According to PBEsol on HSE06 geometries, Ta_Zr-Sr_Zr in m-ZrO2 (charge -2, spin 1/2, about C1 symmetry, nucleus: Sr with 7 O at 2.29 to 2.48 Å, part of the defect, 3.36 Å from the atom with the most spin) (remark: the isotropic part lacks core polarization) has an isotropic ⁸⁷Sr hyperfine coupling a of 0.20 MHz and an axial ⁸⁷Sr hyperfine coupling b (A∥ = a + 2b) of -0.13 MHz. At the HSE06 level, O_P-Mg_Ga in GaP (charge -1, spin 1/2, about Cs symmetry, nucleus: Ga with 4 P at 2.36 to 2.37 Å, 3.9 Å from the atom with the most spin) shows a net spin on the atom (in its Voronoi cell) of 0.020 electrons, a net s spin on the atom (in its PAW sphere) of 0.006 electrons, a net p spin on the atom (in its PAW sphere) of 0.008 electrons and a net d spin on the atom (in its PAW sphere) of 0.004 electrons. At the DD-r²SCAN level, Na_Zn-Al_Zn in ZnO (in its lowest form at each charge) (remark: not checked against measurements) shows a relaxation volume (charge 0) of 1.1 Å³, a slope of the formation energy with tensile biaxial strain in the (001) plane (charge 0) of -34 meV/%, a slope of the formation energy with tensile strain under uniaxial stress along [100] (charge 0, minimum over orientations) of -20 meV/% and a slope of the formation energy with tensile strain under uniaxial stress along [100] (charge 0, maximum over orientations) of -3 meV/%. At the r²SCAN+rVV10 level, the band of the bend of GeH bonded to three Si (2 modes per cell) at the reacting site before the step Si-H* + Hf(NEtMe)4 → Si-Hf(NEtMe)3* + HNEtMe on Si0.5Ge0.5(100)-(2×1):H (one H bonded to each dimer atom) (1.2 nm² cell) (remark: one random arrangement of the alloy) shows a harmonic wavenumber of the band's lowest mode of 560 cm-1 and a harmonic wavenumber of the band's highest mode of 571 cm-1. According to ωB97X-D3(BJ), the AlH2(CH3) + H2 → AlH3 + CH4 TS (protolysis, gas phase) (singlet path) has a magnitude of the imaginary frequency of 1426 cm-1, a Al-H distance (additional bond between the two reactants) of 1.66 Å, a Al-H Mayer bond order (additional bond between the two reactants) of 0.32 and a total Hirshfeld charge on the first reactant's atoms of 0.01 e. According to a mean-field microkinetic model on RPBE//rev-vdW-DF2 (worse than guessing on published processes), Mo deposition on an Mo(110) substrate by thermal ALD with sequential exposures to MoOF4 and then CO (doses: 10 Pa for 2 s then 100 Pa for 10 s, with 5 s purges) (remark: this model missed its lab check; saturation is unsure, as dense layers rebuild the surface; no growth of Mo, with solid C favoured; that may be false, as this functional puts deposition too far uphill) has a net Mo growth per cycle (400 °C) of -0.014 atoms/nm². At the harmonic transition-state theory on r²SCAN+rVV10//rev-vdW-DF2 level, AlI3(ads) → AlI2(ads) + I(ads) on Al-terminated Al3Ti(110), CH3CH(CH3)O-precovered at 3.6 nm⁻² (1.4 nm² cell) (remark: the same calculation in rev-vdW-DF2 missed its lab check on clean surfaces' barriers; the saddle has no imaginary mode on a rigid slab; the layer rearranges into a higher form than its reference, and a lower one may exist; any barrier to entering the layer is left out; may be too fast, as any rise to the separated fragments isn't counted) shows a log10 of the reaction probability per collision from the gas (300 °C, if the layer doesn't block it) of 0.0. According to DD-PBE0 on HSE06 geometries, V_Si-P_Si in zircon-type HfSiO4 (charge 0, spin 1/2, about C1 symmetry, nucleus: Hf with 8 O at 1.94 to 2.39 Å, 4.29 Å from the atom with the most spin) has a net spin on the atom (in its Voronoi cell) of 0.002 electrons.